r²SCAN gives Zr4BN [Imma] a bulk elastic modulus of 125 GPa. r2SCAN+rVV10 with HSE06 band edges gives zircon-type HfSiO₄(100)/tetragonal MgF₂(110) a VBO (HfSiO₄ relative to MgF₂) of 1.50 eV and a CBO (HfSiO₄ relative to MgF₂) of -0.838 eV. r²SCAN gives Zn2PN3 [Cmc21] a work of adhesion at the interface with Ag(111) calculated with the r2SCAN functional of 0.78 J/m^2. r2SCAN+rVV10 gives R-3m Ba2NF(0001) on R-3m NiCl2(0001) a work of separation of 0.435 J/m^2, a minimum interfacial distance of 2.86 Å and an interfacial dipole of -2.29 eV. r2SCAN+rVV10 with HSE06 band edges gives rhombohedral LaCuO₂(011̄2)/rhombohedral CuGaO₂(011̄2) a VBO (LaCuO₂ relative to CuGaO₂) of -1.11 eV and a CBO (LaCuO₂ relative to CuGaO₂) of 0.270 eV. r2SCAN+rVV10 predicts that Pm-3m KHgF3(110) on Fd-3m Si(110) has a work of separation of 2.81 J/m^2, a minimum interfacial distance of 1.63 Å and an interfacial dipole of 0.00918 eV. r2SCAN+rVV10 predicts that Fm-3m YB12(111) on Fm-3m Au(111), fit 2 has a work of separation of 2.87 J/m^2, a minimum interfacial distance of 2.20 Å and a contact potential difference of -0.390 eV. r2SCAN+rVV10 gives a film of tetragonal InGaAs₂(100) [zincblende (110)] on tetragonal LaOBr(001), coincidence cell 2 a work of separation of 0.295 J/m^2, a minimum interfacial distance of 3.08 Å and an interfacial dipole of 0.312 eV. r2SCAN+rVV10 with HSE06 band edges gives tetragonal FeF₂(001)/cubic CdTe(100) a VBO (FeF₂ relative to CdTe) of -0.130 eV and a CBO (FeF₂ relative to CdTe) of 2.29 eV. r2SCAN+rVV10 gives a film of SiC(110) (F4̄3m) on cubic Mg₃NF₃(100) a work of separation of 1.87 J/m^2, a minimum interfacial distance of 1.87 Å and an interfacial dipole of 2.49 eV. a dielectric-dependent hybrid with spin–orbit coupling predicts that β-Al0.5In0.25Ga1.25O3/β-In0.25Ga1.75O3 on β-Al0.5In0.25Ga1.25O3(001) (remark: this method failed a lab check: barrier for holes) has a VBO (β-Al₀.₅In₀.₂₅Ga₁.₂₅O₃ relative to β-In₀.₂₅Ga₁.₇₅O₃) of 0.0513 eV. r2SCAN+rVV10 gives the NbS₂/1L-BiOI contact an ideal work of separation (unrelaxed) of 0.241 J/m^2, an interfacial spacing of 3.47 Å, a work function Φ of the contact of 6.30 eV and a vacuum level change (sheet-covered minus bare surface) of -0.210 eV. r2SCAN+rVV10 gives P4/mbm Mo3B2(110) on P3121 GaPO4(0001) (remark: this method failed a lab check: work of separation) a work of separation of 2.57 J/m^2. r²SCAN gives a (001) slab of Fe₃Ni₁₂Zn [P4/mmm] a surface energy of 2.18 J/m^2. r2SCAN+rVV10 predicts that P63/mmc Sm(0001) on Pm-3m PrCd(111) has a work of separation of 1.96 J/m^2, a minimum interfacial distance of 3.01 Å and a contact potential difference of -0.337 eV. r2SCAN+rVV10 with HSE06 band edges gives a ScOBr/ZrSSe heterobilayer (remark: this method failed a lab check: barrier for holes) a VBO (ZrSSe relative to ScOBr) of 1.77 eV. r2SCAN+rVV10 gives I4/mmm In(101) on Pm-3m LaMg(110), fit 4 a work of separation of 1.81 J/m^2, a minimum interfacial distance of 2.92 Å and a contact potential difference of 0.621 eV. r2SCAN+rVV10 gives a film of cubic Mo₃Ge(100) on monoclinic BiVO₄(010) (remark: this method failed a lab check: work of separation) a work of separation of 1.93 J/m^2. r2SCAN+rVV10 predicts that a film of hexagonal NbSi₂(0001) on cubic BaSnO₃(100) (remark: this method failed a lab check: work of separation) has a work of separation of 2.08 J/m^2. r2SCAN+rVV10 predicts that a film of bcc Nb(110) on hexagonal Pr(0001) has a work of separation of 2.68 J/m^2, a minimum interfacial distance of 2.99 Å and a contact potential difference of 1.37 eV. r2SCAN+rVV10 gives bilayer AlS (remark: this method failed a lab check: work of separation) a work of separation of 0.228 J/m^2. r2SCAN+rVV10 with HSE06 band edges predicts that a Pd(111) coating on bixbyite-structured In₂O₃(110) has a Schottky barrier Φn of 0.252 eV. r2SCAN+rVV10 predicts that a film of cubic LaPt₂(110) on cubic Laves phase YPt₂(110) has a work of separation of 3.73 J/m^2, a minimum interfacial distance of 2.68 Å and a contact potential difference of -1.83 eV. r²SCAN gives a (105) slab of LaPtGe₂ [Immm] a surface energy of 0.93 J/m^2. r2SCAN+rVV10 predicts that Pbcn Mo2C(101) on I4/mmm Gd2BiO2(101) has a work of separation of 2.35 J/m^2, a minimum interfacial distance of 2.05 Å and a contact potential difference of 1.57 eV. r2SCAN+rVV10 with HSE06 band edges predicts that R-3m Bi2Se3(0001) on R-3m NaYS2(0001) has a VBO (Bi₂Se₃ relative to NaYS₂) of -0.967 eV and a CBO (Bi₂Se₃ relative to NaYS₂) of -3.93 eV. r²SCAN predicts that CoTl on amorphous ZrO2 (remark: a learned potential made the glass) has a vacuum work function of the electrode cleaved from the insulator of 3.69 eV and a work of separation W_sep without relaxation of 0.291 J/m^2. r2SCAN+rVV10 with HSE06 band edges predicts that scheelite-type SrZnF₄(001)/cubic Cu₃NbS₄(100) has a VBO (SrZnF₄ relative to Cu₃NbS₄) of -4.32 eV and a CBO (SrZnF₄ relative to Cu₃NbS₄) of 0.758 eV. r2SCAN+rVV10 predicts that a film of antiperovskite Na₃OCl(110) on trigonal Si₃N₄(101̄0) has a work of separation of 2.62 J/m^2, a minimum interfacial distance of 1.59 Å and an interfacial dipole of -2.84 eV. r2SCAN+rVV10 predicts that Fd-3m Si(110) on P42/mnm SnO2(110) has a work of separation of 2.59 J/m^2, a minimum interfacial distance of 1.69 Å and an interfacial dipole of -0.708 eV. r²SCAN predicts that TaAl₂ [Pnma] has a bulk elastic modulus of 150 GPa. r2SCAN+rVV10 gives a film of trigonal Sm₂O₂S(0001) on orthorhombic Ta₃N₅(001) a work of separation of 1.76 J/m^2, a minimum interfacial distance of 2.01 Å and an interfacial dipole of -0.0958 eV.